Calculated properties

According to r2SCAN+rVV10, the dimolybdenum nitride (001) [I4_1/amd]/zinc gallate (100) [Fd-3m] interface has a closest atomic contact across the interface of 1.92 Å and a dipole-induced potential shift at the interface of -1.78 eV.

According to r2SCAN with HSE06 band edges, a tantalum nitride contact on germanium (110) (remark: this method failed a lab check: a barrier's change between two nitrides or other such compounds on Si or Ge) has a Schottky barrier Φ_n of 0.745 eV and a Schottky barrier Φ_p of -0.0921 eV. Measurements on TaN on Ge find a Schottky barrier for electrons of 0.22 eV (n-type, sputtered nitride with 54.2% N).

At the r2SCAN+rVV10 with HSE06 band edges level, carbon (0001) [P6_3/mmc] on gallium phosphate (0001) [P3_121] (remark: this method failed a lab check: a barrier's change between two metals on one substrate) shows a Schottky barrier Φ_n of 1.52 eV and a Schottky barrier Φ_p of 5.19 eV.

At the DFT-r2SCAN level, the a-SiO2/a-HfO2 interface with Al–Eu oxide interlayer (cation ratio 75:25) (remark: a learned potential made the glass) shows a shift in threshold voltage of 0.061 V, a thickness increase of 2.11 Å and a per-cation energy referenced to the corresponding crystalline oxide of 0.254 eV.

At the r2SCAN+rVV10 with HSE06 band edges level, Ti6O (0001) [P-31c] on barium disilicate (100) [Pnma] (remark: this method failed a lab check: a barrier's change between two metals on one substrate) shows a Schottky barrier Φ_n of 0.606 eV and a Schottky barrier Φ_p of 6.07 eV.

According to r2SCAN+rVV10, the thorium dioxide (110) [Fm-3m]/copper indium diselenide (110) [I-42d] interface has a work of separation W_sep of 1.20 J m⁻², a closest atomic contact across the interface of 1.97 Å and a dipole-induced potential shift at the interface of -2.46 eV.

At the TASK level, Sr3Al2As4 [C2/c] shows a computed energy difference ΔE_g between the smallest direct and fundamental band gaps in TASK of 0.00 eV.

At the r2SCAN+rVV10 level, the Nb6C5 (110) [C2/m]/barium peroxide (110) [I4/mmm] interface (remark: this method failed a lab check: work of separation) shows a work of separation W_sep of 4.03 J m⁻².

According to r2SCAN+rVV10 with HSE06 band edges, tungsten diselenide (0001) [P6_3/mmc] with a BaMg2As2 (0001) [P-3m1] overlayer has a VBM of BaMg2As2 relative to WSe2 of 0.940 eV and a CBM of BaMg2As2 relative to WSe2 of 1.10 eV.

According to r2SCAN+rVV10, single-layer indium monoselenide supported on Pt3Sn (111) has an energy per unit area to separate the interface into unrelaxed slabs of 0.577 J m⁻², an equilibrium interlayer distance d_eq of 2.85 Å, a contact work function of 5.10 eV and an E_vac(with sheet) − E_vac(without sheet) of -0.362 eV.

At the r2SCAN+rVV10 level, the niobium monoboride (001) [Cmcm]/Al5C3N (0001) [P6_3/mmc] interface shows a closest atomic contact across the interface of 2.24 Å and a dipole-induced potential shift at the interface of 0.247 eV.

At the r2SCAN+rVV10 level, the SrGa4 (103) [I4/mmm]/BaAl2Te4 (100) [P4/nbm] interface shows a closest atomic contact across the interface of 3.01 Å and a dipole-induced potential shift at the interface of 0.0284 eV.

According to r2SCAN+rVV10, the platinum diselenide (0001) [P-3m1]/tin dioxide (100) [P4_2/mnm] interface has a closest atomic contact across the interface of 2.91 Å and a dipole-induced potential shift at the interface of -1.22 eV.

According to r2SCAN+rVV10, the gallium oxide (100) [C2/m]/gallium nitride (110) [F-43m] interface has a work of separation W_sep of 1.81 J m⁻², a closest atomic contact across the interface of 1.84 Å and a dipole-induced potential shift at the interface of -0.171 eV.

At the r2SCAN+rVV10 level, the lithium fluoride (100) [Fm-3m]/PdP2O6 (210) [Pmna] interface shows a work of separation W_sep of 0.252 J m⁻², a closest atomic contact across the interface of 2.03 Å and a dipole-induced potential shift at the interface of -0.180 eV.

At the r2SCAN+rVV10 level, the iridium triphosphide (110) [Im-3]/copper indium sulfide (110) [I-42d] interface shows a work of separation W_sep of 1.61 J m⁻², a closest atomic contact across the interface of 2.26 Å and a dipole-induced potential shift at the interface of -0.659 eV.

At the r2SCAN+rVV10 level, the titanium (0001) [P6_3/mmc]/GST (0001) [P-3m1] interface shows a closest atomic contact across the interface of 2.57 Å and a dipole-induced potential shift at the interface of 0.516 eV.

At the r2SCAN+rVV10 level, the BiGaO3 (100) [Pcca]/tantalum oxynitride (100) [P2_1/c] interface, fit 2 shows a work of separation W_sep of 1.92 J m⁻², a closest atomic contact across the interface of 1.97 Å and a dipole-induced potential shift at the interface of -1.22 eV.

At the DFT-r2SCAN level, Zr5MoZn4 [P4/mmm] shows a r²SCAN adhesion energy per unit area on ruthenium (0001) of 3.42 J m⁻².

At the r2SCAN+rVV10 level, the cuprous oxide (111) [Pn-3m]/silver sulfate (001) [Fddd] interface shows a work of separation W_sep of 1.30 J m⁻², a closest atomic contact across the interface of 1.89 Å and a dipole-induced potential shift at the interface of 0.382 eV.

According to r2SCAN+rVV10, the platinum (100) [Fm-3m]/scandium oxide (100) [Ia-3] interface, fit 3 (remark: this method failed a lab check: work of separation) has a work of separation W_sep of 1.53 J m⁻².

According to r2SCAN+rVV10 with HSE06 band edges, platinum (111) [Fm-3m] on Ca3BN3 (110) [P4/mmm] (remark: this method failed a lab check: a barrier's change between two metals on one substrate) has a Schottky barrier Φ_n of 1.06 eV and a Schottky barrier Φ_p of 0.233 eV.

At the r2SCAN+rVV10 level, Cc Cu2SiS3(010) on R-3c LaAlO3(11-20) shows a work of separation W_sep of 1.56 J m⁻², a closest atomic contact across the interface of 1.68 Å and a dipole-induced potential shift at the interface of 2.18 eV.

According to r2SCAN+rVV10, the titanium nitride (100) [Fm-3m]/Mg2NF (001) [I4_1/amd] interface, fit 2 (remark: this method failed a lab check: work of separation) has a work of separation W_sep of 0.669 J m⁻².

At the r2SCAN+rVV10 level, the barium oxide (100) [Fm-3m]/strontium bismuth tantalate (100) [Cmc2_1] interface shows a closest atomic contact across the interface of 2.18 Å and a dipole-induced potential shift at the interface of -3.49 eV.

According to r2SCAN+rVV10, the neodymium scandate (001) [Pnma]/rubidium auride (110) [Pm-3m] interface has a work of separation W_sep of 0.884 J m⁻², a closest atomic contact across the interface of 2.82 Å and a dipole-induced potential shift at the interface of 1.20 eV.

According to r2SCAN+rVV10 with HSE06 band edges, Bi2Te3 on PbI2 (remark: this method failed a lab check: barrier for holes) has a VBM of PbI2 relative to Bi2Te3 of -1.19 eV.

According to r2SCAN+rVV10 with HSE06 band edges, indium (001) [I4/mmm] on Mg3NF3 (100) [Pm-3m] (remark: this method failed a lab check: a barrier's change between two metals on one substrate) has a Schottky barrier Φ_n of 2.09 eV and a Schottky barrier Φ_p of 3.40 eV.

According to r2SCAN+rVV10 with HSE06 band edges, lithium chloride (100) [Fm-3m] with a germanium monosulfide (100) [Pnma] overlayer has a VBM of GeS relative to LiCl of 2.59 eV and a CBM of GeS relative to LiCl of -3.61 eV.

According to DFT-PBEsol, Sc4Pb2O [I4/mmm] has a K_0 of 85 GPa.

According to r2SCAN+rVV10, the barium tritelluride (100) [P-42_1m]/RbPrSe2 (10-11) [R-3m] interface, fit 2 has a work of separation W_sep of 0.661 J m⁻², a closest atomic contact across the interface of 3.25 Å and a dipole-induced potential shift at the interface of 1.49 eV.

At the r2SCAN+rVV10 with HSE06 band edges level, silver (111) bonded to magnesium aluminate (001) shows a Schottky barrier Φ_n of 3.30 eV.